HSE06 predicts that monoclinic Y2Mn2Ga2B in C2/m, No. 12 (-1% biaxial strain in the (100) plane) has a density of electronic states g(E) within roughly 0.2 eV on either side of the Fermi level of 0.343 states/eV per atom, an E(ε) − E(0) of 2.094 meV atom⁻¹ and a mean in-plane stress (negative in compression) of -2.098 GPa. r²SCAN+rVV10 gives InB4P3As2 in R3m a reflectance (589 nm) of 30.20 %, a n at 589 nm of 2.615, a 589 nm extinction coefficient of 1.385, a n at 193 nm of 2.675 and a 193 nm extinction coefficient of 2.794. LDA predicts that orthorhombic Sr4Li3Sn in Pmm2, No. 25 has a density of electronic states g(E) within roughly 0.2 eV on either side of the Fermi level of 0.852 states/eV per atom. optB88-vdW gives RnF3 in P21/c (on the lattice of XeF3) a theoretical min. direct gap of 3.012 eV. HSE06 predicts that tetragonal zircon BiVO4 in I41/amd (+0.75% uniaxial strain along [001]) has a ⟨ε_⊥⟩ of -0.275 %. HSE06 predicts that AgCdAlTe3 in Cm has a theoretical E_gap of 1.28 eV. mBJ predicts that trigonal RbAlSe2O8 in P-3m1, No. 164 (at 8 GPa) has an effective mass of electrons of 0.61 mₑ. rMS-RPBEl predicts that rhombohedral Mg2Sc3MnS8 in R-3m, No. 166 has a density of electronic states g(E) within roughly 0.4 eV on either side of the Fermi level of 0.143 states/eV per atom, a near-E_F spin polarization of 99.89 % and a maximum spin magnetic moment on a single atom of 3.790 μ_B. mBEEF gives tetragonal Ag2MnSiSe4 in I-4, No. 82 (remark: doubtful) a directionally averaged hole effective mass (harmonic mean) of 1.400 mₑ. When BaTiO3 (P4mm) is measured, the smallest direct gap is 3.05 eV (298 K, optical absorption). TPSS predicts that BaTiO3 in I4/m has a theoretical min. direct gap of 2.890 eV. vdW-DF-cx predicts that rhombohedral Mg2HgZnS4 in R3m, No. 160 has an effective mass of electrons of 0.17 mₑ. r2SCAN predicts that monoclinic AlBPSb in Pm, No. 6 has an atomic volume of 19.3 A^3/atom.